Simulation summary

r2SCAN on r2SCAN+rVV10 geometries gives one Ar atom in hydrogenated amorphous silicon carbonitride (SiCN:H) with 39% H (modelled as Si36N22C28H54) (at one cell's bottleneck, in a ring of 13 Si, 10 C and 3 N atoms, centred 1.73 Å from the nearest atom of the undisturbed glass, closest contact Ar to H 2.40 Å) (remark: not checked against measurements; the glass is a bond-switching model; the top is approximate, as no saddle converged) a barrier to permeation (highest point of the easiest path through the glass, relative to the free gas) of 0.83 eV and a barrier to diffusion (highest point of the easiest path through the glass, relative to the lowest site) of 0.87 eV. RPBE on r2SCAN geometries gives the point defect Ga(Ti) in TiAl₃ (I4/mmm) (rich limits from the elemental reference phases or the onset of spontaneous vacancy formation, neglecting secondary compound phases) (remark: not checked against measurements) a solution energy (Ti-rich, Ga from bulk Ga) of 2.31 eV and a solution energy (Al-rich, Ga from bulk Ga) of 0.75 eV.